Computed values

LuAc<sub>2</sub>AlO<sub>6</sub> in Fm-3m, no. 225 was studied in DFT-r2SCAN, where its E<sub>f</sub> equals -3.6 eV atom⁻¹. Within r2SCAN+rVV10, Na<sub>3</sub>Cu<sub>3</sub>P<sub>2</sub> in Cmcm, no. 63 is found to have an E<sub>f</sub> of -0.3 eV atom⁻¹. NaBO<sub>2</sub> in I-42d, no. 122 was studied in DFT-HSE06, where its E<sub>f</sub> equals -2.3 eV atom⁻¹. Experimentally, NaBO2 (R-3c) has a formation enthalpy of -977 kJ/mol (298 K). Within DFT-r2SCAN, Tl<sub>2</sub>HfF<sub>6</sub> in R3m, no. 160 is found to have an E<sub>f</sub> of -3.1 eV atom⁻¹.